Au8Ag (space group I4/mmm); SevenNet-l3i5 (machine-learned potential); elastic stiffness coefficient c44: 12.70 GPa; Poisson's ratio (Voigt–Reuss–Hill average): 0.455; longitudinal wave velocity of the polycrystalline aggregate: 2.921 km s⁻¹; transverse sound velocity v_t of the polycrystalline aggregate: 0.840 km s⁻¹; θ_D from the mean sound velocity: 108.6 K